First-principles data

| Formula | Case | Functional | Remark | Result |
|---|---|---|---|---|
| dissociation of adsorbed CH2CHC(O)CHCCHC into adsorbed CHCHC(O)CHCCHC and H on Ru(0001) | - | r²SCAN+rVV10//rev-vdW-DF2 | the same calculation in rev-vdW-DF2 missed its lab check | activation energy from the adsorbed reactant 0.39 eV |
| a-HfO2 (6.7 OH/nm²) | reaction [C6H5S]* + HfCp(NMe2)3 → NMe2* + [C6H5S]Hf(C5H5)(NMe2)2 (HfCp(NMe2)3 = (cyclopentadienyl)tris(dimethylamido)hafnium) at a full inhibitor layer of benzenethiol (bound by PhSH + OH* → C6H5S* + H2O; 4.2 per nm²), less one molecule per cell,, 1.19 nm² supercell | ωB97M-V//r²SCAN+rVV10 | not checked against measurements; one patch of a glass that a learned potential made | ΔEr for forming the adsorbed products from the non-interacting reactants -0.71 eV; reaction energy to the fully separated products, referenced to the separated reactants 0.00 eV |
| first transition state in the aqueous cleavage of the Si-N bond of Si(NH2)3-N(SiH3)2 (a cluster model of silicon nitride) by F⁻ | 3 further explicit waters, etchant at 1 mol/L, associative path; at this point: Si-F forms | B3LYP-D4/C-PCM | - | d(Si–N) for the bond to the leaving group 1.766 angstrom; imaginary frequency (absolute value) 93 cm⁻¹; d(Si–F) of the forming bond 2.132 angstrom; bond angle between the attacking and departing groups 82 deg |
| hydroxylated α-cristobalite SiO2(101) (4.9 single silanols/nm²) | reaction O-H* + SiMe3(NMe2) → O-SiMe3* + HNMe2 (SiMe3(NMe2) = (dimethylamino)trimethylsilane), 1.63 nm² supercell, gas pressure 10 Pa | transition-state theory on rev-vdW-DF2//r²SCAN+rVV10 | this method missed its lab check on sticking probabilities | Arrhenius activation energy Ea with the adsorbed state as initial state, T = 250 °C 0.71 eV; log10 of the surface reaction rate constant relative to the adsorbed state, k in s⁻¹, T = 250 °C 4.6; log10(k_−1/s⁻¹) for the reverse step at 250 °C 3.8; log10 of the reaction probability per impingement at T = 250 °C -5.0 |